Computed values

Compound	Symmetry	Functional	Cell volume per atom [A^3/atom]
VCr2B2	Pmma	r2SCAN	9.4
tetragonal BaMn2Ge2	I4/mmm	PBE	21.6
monoclinic Li4TlRuO6	C2	r2SCAN	10.2
triclinic CsTlSn2Te6	P1	r2SCAN	41.6